the aqueous cleavage of the Si-Si bond of SiHF2-SiH3 (a cluster model of silicon) by HF2⁻, 3 further explicit waters, etchant at 1 mol/L, an alternative to the lowest path found, associative path by PBE0-D3(BJ)/SMD//B3LYP-D4 (remark: this method missed its lab check) => Gibbs free energy of activation ΔG‡ at 25 °C for the greatest climb from the reactants or any previously reached minimum 64.4 kJ mol⁻¹
the aqueous cleavage of the Hf-O bond of Hf(OH)3-OHf(OH)3 (a cluster model of HfO2) by F⁻, no further explicit waters, etchant at 1 mol/L, an alternative to the lowest path found, a path on which the metal first binds the new group by LC-ωPBE-D3(BJ)/SMD//B3LYP-D4 (remark: this method missed its lab check; the metal has fewer neighbors than in many solids, so may react far more easily than its film; the metal may hold too few waters; with so few waters the separated reactants lie too high, so the etchant seems too reactive; ωB97M-V's barriers on metals are below measured ones; forms with a further bridge, which can be much lower, were left out) => Gibbs free energy of activation ΔG‡ at 25 °C for the greatest climb from the reactants or any previously reached minimum 115.8 kJ mol⁻¹
the aqueous cleavage of the Si-N bond of Si(OH)2-NH in the ring Si(OH)2NH(SiH2NH)2 (a cluster model of silicon nitride) by water, 3 further explicit waters, in pure water, direct path with no adduct by ωB97M-V/C-PCM//B3LYP-D4 (remark: this method missed its lab check; ωB97M-V's Si-N barriers are far below those from measured etch rates) => Gibbs free energy of activation ΔG‡ at 25 °C for the greatest climb from the reactants or any previously reached minimum 101.7 kJ mol⁻¹, log10 of the per-bond transition state theory rate in s⁻¹ at 25 °C in pure H2O -5.0
silicon nitride wet-etch step in which aqueous HF with H3PO4 breaks the Si-N bond of the model cluster Si(NHSiH3)2(OH)-NHSiH3, extra explicit H2O: 3, etchant: 1 mol/L, preassociated, mechanism: associative by r²SCAN-D4/SMD//B3LYP-D4 (remark: this method missed its lab check; another path, with a much lower barrier, may be taken instead; ωB97M-V's Si-N barriers are far below those from measured etch rates) => ΔG‡(25 °C, largest rise from reactants or any earlier minimum, incl. off-path) 83.8 kJ mol⁻¹, common logarithm of the transition-state theory (TST) rate per bond per second with 1 molar pre-associated etchant at 25 °C -1.9
hydrolytic P–O bond scission of PH(O)(OCH2CH3)-OCH2CH3 by H3O⁺ in aqueous acid, 3 additional explicit waters, etchant concentration 1 mol/L, direct mechanism with no adduct formation, alternative to the lowest-energy path located by LC-ωPBE-D3(BJ)/SMD//B3LYP-D4 (remark: this method missed its lab check; a structure keeps a stray imaginary mode; probably too high, as the hydronium must stay beside the bond) => Gibbs free energy of activation ΔG‡ at 25 °C for the greatest climb from the reactants or any previously reached minimum 128.3 kJ mol⁻¹
aqueous oxidation of the Si-C bond of Si(OH)3-CH2SiH3 (a cluster model of SiC or SiCO) by H2O2 with F⁻, 3 additional explicit water molecules, 1 M preassociated etchant, stepwise oxidation by LC-ωPBE-D3(BJ)/SMD//B3LYP-D4 (remark: this method missed its lab check) => Gibbs free energy of activation ΔG‡ at 25 °C for the greatest climb from the reactants or any previously reached minimum 181.8 kJ mol⁻¹, common logarithm of the transition-state theory (TST) rate per bond per second with 1 molar pre-associated etchant at 25 °C -19.1
F⁻-induced Si–C bond scission in SiF3–CH3 (low-k SiCOH cluster model) in aqueous solution, explicit solvation by 4 further H2O, 1 mol dm⁻³ etchant, by an associative mechanism by LC-ωPBE-D3(BJ)/SMD//B3LYP-D4 (remark: this method missed its lab check) => Gibbs free energy of activation ΔG‡ at 25 °C for the greatest climb from the reactants or any previously reached minimum 122.2 kJ mol⁻¹, log10 of the per-bond transition state theory rate in s⁻¹ at 25 °C in 1 M etchant -8.6
aqueous cleavage of the Si-As bond of Si(OH)3-AsH2 (a cluster model of arsenic-doped silicon) by HF2⁻, explicit solvation by 3 further H2O, 1 mol dm⁻³ etchant, by an associative mechanism by ωB97M-V/C-PCM//B3LYP-D4 (remark: this method missed its lab check) => Gibbs free energy of activation ΔG‡ at 25 °C for the greatest climb from the reactants or any previously reached minimum 62.1 kJ mol⁻¹, log10 of the per-bond transition state theory rate in s⁻¹ at 25 °C in 1 M etchant 1.9
aqueous cleavage of the Si-O bond of Si(OSiH3)2(SiH3)-OSiH3 (a cluster model of silicon's native oxide) by acid hydrolysis with H3O⁺, 3 additional explicit waters, etchant concentration 1 mol/L, direct mechanism with no adduct formation, alternative to the lowest-energy path located by ωB97M-V/C-PCM//B3LYP-D4 (remark: this method missed its lab check; probably too high, as the hydronium must stay beside the bond) => Gibbs free energy of activation ΔG‡ at 25 °C for the greatest climb from the reactants or any previously reached minimum 114.4 kJ mol⁻¹
HF/AcOH-induced Si–O scission in Si(OH)3-OSi(OH)3 (a cluster mimicking SiO2) in aqueous medium, extra explicit H2O: 3, etchant: 1 mol/L, preassociated, mechanism: associative by PBE0-D3(BJ)/SMD//B3LYP-D4 (remark: this method missed its lab check) => Gibbs free energy of activation ΔG‡ at 25 °C for the greatest climb from the reactants or any previously reached minimum 48.6 kJ mol⁻¹, common logarithm of the transition-state theory (TST) rate per bond per second with 1 molar pre-associated etchant at 25 °C 4.3
ethylenediamine-promoted Si–Ge bond hydrolysis of the SiGe cluster model SiH2(GeH3)-GeH3 in water, explicit solvation by 3 further H2O, 1 mol dm⁻³ etchant, by an associative mechanism by LC-ωPBE-D3(BJ)/SMD//B3LYP-D4 (remark: this method missed its lab check; ωB97M-V's barriers for Ge and SiGe are far above those from measured etch rates) => Gibbs free energy of activation ΔG‡ at 25 °C for the greatest climb from the reactants or any previously reached minimum 73.6 kJ mol⁻¹, log10 of the per-bond transition state theory rate in s⁻¹ at 25 °C in 1 M etchant -0.1
aqueous-phase reaction of H3PO4 with SiH3–NHSiH3 (hydrogen-rich nitride or polysilazane cluster model) that breaks the Si–N bond, direct mechanism with no adduct intermediate, 3 additional explicit waters, etchant concentration 1 mol/L by PBE0-D3(BJ)/SMD//B3LYP-D4 (remark: this method missed its lab check; ωB97M-V's Si-N barriers are far below those from measured etch rates) => Gibbs free energy of activation ΔG‡ at 25 °C for the greatest climb from the reactants or any previously reached minimum 51.8 kJ mol⁻¹, log10 of the per-bond transition state theory rate in s⁻¹ at 25 °C in 1 M etchant 3.7